Calculated properties

Compound; Symmetry; Functional; Voigt–Reuss–Hill shear modulus [GPa]; Young's modulus (Voigt–Reuss–Hill average) [GPa]; Single-crystal elastic constant C11 [GPa]; Single-crystal elastic constant C12 [GPa]; Single-crystal elastic constant C44 [GPa]; VRH Poisson's ratio
TiCu2Ga; F-43m; SevenNet-0 (machine-learned potential); 6.87; 20.26; 134.8; 132.1; 16.99; 0.475